DFT results

When AlBN₂ (space group P4̄m2, No. 115) (at 7.5 gigapascals) is calculated with LAK, the volume is 7.9 Å³ per atom. We ran PET-OMAD-S+D3(BJ) (machine-learned potential) on Ag₂GaBTe₃Se (space group P1, No. 1) and found that its formation energy per atom is 0.01 eV/atom. When BiSeCl (space group P2₁/m, No. 11) is calculated with HSE06+D3(BJ), the calculated band gap Eg is 1.61 eV. We ran PBEsol on Sn2CSi (space group P-6m2) and found that its calculated band gap Eg is 0.00 eV.